* As3YZr2 (Immm, orthorhombic): r2SCAN states at the Fermi level per eV per atom of its element (Y 4d) 0.29, states at the Fermi level per eV per atom of its element (Zr 4d) 0.75, states at the Fermi level per eV per atom of its element (As 4s) 0.006, states at the Fermi level per eV per atom of its element (As 4p) 0.11
* Zr2Cu2GeSiAs2 (P-4m2): r2SCAN states at the Fermi level per eV per atom of its element (As 4p) 0.090
* CaIn5Rh2 (Immm, orthorhombic): r2SCAN states at the Fermi level per eV per atom of its element (Ca 3d) 0.25, states at the Fermi level per eV per atom of its element (Rh 4d) 0.50, states at the Fermi level per eV per atom of its element (In 5s) 0.042, states at the Fermi level per eV per atom of its element (In 5p) 0.31
* Ag2Au3Zn2 (Immm, orthorhombic): r2SCAN states at the Fermi level per eV per atom of its element (Ag 4d) 0.043, states at the Fermi level per eV per atom of its element (Au 5d) 0.071, states at the Fermi level per eV per atom of its element (Zn 3d) 0.004
* Pr7C3I10 (P-1): r2SCAN+rVV10 states at the Fermi level per eV per atom of its element (Pr 5d) 0.52, states at the Fermi level per eV per atom of its element (C 2p) 0.008, states at the Fermi level per eV per atom of its element (I 5p) 0.036
* Ca2ScNi7P3 (I-4m2): r2SCAN states at the Fermi level per eV per atom of its element (Ca 3d) 0.20, states at the Fermi level per eV per atom of its element (Sc 3d) 0.17, states at the Fermi level per eV per atom of its element (Ni 3d) 0.58, states at the Fermi level per eV per atom of its element (P 3p) 0.38
* Cu2LaSi2 (I4/mmm, tetragonal): r2SCAN states at the Fermi level per eV per atom of its element (La 5d) 0.38, states at the Fermi level per eV per atom of its element (La 4f) 0.078, states at the Fermi level per eV per atom of its element (Cu 3d) 0.097, states at the Fermi level per eV per atom of its element (Si 3p) 0.28
* CrRuAs2 (Pmn21): r2SCAN states at the Fermi level per eV per atom of its element (Cr 3d) 0.41, states at the Fermi level per eV per atom of its element (Ru 4d) 0.62, states at the Fermi level per eV per atom of its element (As 4s) 0.022, states at the Fermi level per eV per atom of its element (As 4p) 0.17
* GaMg3Rh (Pmmn, orthorhombic): r2SCAN states at the Fermi level per eV per atom of its element (Rh 4d) 0.57, states at the Fermi level per eV per atom of its element (Ga 4s) 0.095, states at the Fermi level per eV per atom of its element (Ga 4p) 0.74
* VNi2Pt2 (C2/m): r2SCAN states at the Fermi level per eV per atom of its element (V 3d) 1.05, states at the Fermi level per eV per atom of its element (Ni 3d) 1.25, states at the Fermi level per eV per atom of its element (Pt 5d) 0.57
* Ca2La3Sn4 (P21/c, monoclinic): r2SCAN states at the Fermi level per eV per atom of its element (Ca 3d) 0.25, states at the Fermi level per eV per atom of its element (La 5d) 0.85, states at the Fermi level per eV per atom of its element (La 4f) 0.065, states at the Fermi level per eV per atom of its element (Sn 5s) 0.020, states at the Fermi level per eV per atom of its element (Sn 5p) 0.26
* B4Fe5La2 (Fmmm, orthorhombic): r2SCAN states at the Fermi level per eV per atom of its element (La 5d) 0.32, states at the Fermi level per eV per atom of its element (La 4f) 0.040, states at the Fermi level per eV per atom of its element (Fe 3d) 0.40, states at the Fermi level per eV per atom of its element (B 2p) 0.091
* La2Ir2Ga (C2/c): r2SCAN states at the Fermi level per eV per atom of its element (La 5d) 0.40, states at the Fermi level per eV per atom of its element (La 4f) 0.057, states at the Fermi level per eV per atom of its element (Ir 5d) 0.31, states at the Fermi level per eV per atom of its element (Ga 4s) 0.029, states at the Fermi level per eV per atom of its element (Ga 4p) 0.38
* NbRu3Sc2 (Cmmm, orthorhombic): r2SCAN states at the Fermi level per eV per atom of its element (Sc 3d) 0.17, states at the Fermi level per eV per atom of its element (Nb 4d) 0.22, states at the Fermi level per eV per atom of its element (Ru 4d) 0.19
* In5ScY4 (P4/mmm, tetragonal): r2SCAN states at the Fermi level per eV per atom of its element (Y 4d) 0.64, states at the Fermi level per eV per atom of its element (Sc 3d) 0.77, states at the Fermi level per eV per atom of its element (In 5s) 0.052, states at the Fermi level per eV per atom of its element (In 5p) 0.16
* BiPt2Te2 (P63/mmc): r2SCAN+rVV10 states at the Fermi level per eV per atom of its element (Bi 6s) 0.052, states at the Fermi level per eV per atom of its element (Bi 6p) 0.20, states at the Fermi level per eV per atom of its element (Pt 5d) 0.32, states at the Fermi level per eV per atom of its element (Te 5s) 0.022, states at the Fermi level per eV per atom of its element (Te 5p) 0.51
* MgMnCu4Al2 (I41/amd): r2SCAN states at the Fermi level per eV per atom of its element (Mn 3d) 0.47, states at the Fermi level per eV per atom of its element (Cu 3d) 0.070, states at the Fermi level per eV per atom of its element (Al 3p) 0.36
* La2In5Sn (Pbam): r2SCAN states at the Fermi level per eV per atom of its element (La 5d) 0.44, states at the Fermi level per eV per atom of its element (La 4f) 0.11, states at the Fermi level per eV per atom of its element (In 5s) 0.068, states at the Fermi level per eV per atom of its element (In 5p) 0.25, states at the Fermi level per eV per atom of its element (Sn 5s) 0.065, states at the Fermi level per eV per atom of its element (Sn 5p) 0.27
* MoNbV2 (P4/mmm, tetragonal): r2SCAN states at the Fermi level per eV per atom of its element (Nb 4d) 0.87, states at the Fermi level per eV per atom of its element (V 3d) 1.12, states at the Fermi level per eV per atom of its element (Mo 4d) 0.64
* Ag3SnSr2 (Pmc21, orthorhombic): r2SCAN states at the Fermi level per eV per atom of its element (Sr 4d) 0.71, states at the Fermi level per eV per atom of its element (Ag 4d) 0.044, states at the Fermi level per eV per atom of its element (Sn 5s) 0.055, states at the Fermi level per eV per atom of its element (Sn 5p) 0.93
* NbSc2Zn (P4/mmm, tetragonal): r2SCAN states at the Fermi level per eV per atom of its element (Sc 3d) 0.74, states at the Fermi level per eV per atom of its element (Nb 4d) 0.96, states at the Fermi level per eV per atom of its element (Zn 3d) 0.010
* Zr5Zn2Bi (I4/mcm): r2SCAN states at the Fermi level per eV per atom of its element (Zr 4d) 0.86, states at the Fermi level per eV per atom of its element (Zn 3d) 0.017, states at the Fermi level per eV per atom of its element (Bi 6s) 0.012, states at the Fermi level per eV per atom of its element (Bi 6p) 0.070
* BaGe2MgRu2 (P4mm, tetragonal): r2SCAN states at the Fermi level per eV per atom of its element (Ba 5d) 0.58, states at the Fermi level per eV per atom of its element (Ru 4d) 0.62, states at the Fermi level per eV per atom of its element (Ge 4s) 0.044, states at the Fermi level per eV per atom of its element (Ge 4p) 0.32
* AlGaPdSr (R3m, rhombohedral): r2SCAN states at the Fermi level per eV per atom of its element (Sr 4d) 0.57, states at the Fermi level per eV per atom of its element (Pd 4d) 0.26, states at the Fermi level per eV per atom of its element (Ga 4s) 0.041, states at the Fermi level per eV per atom of its element (Ga 4p) 0.53, states at the Fermi level per eV per atom of its element (Al 3p) 0.52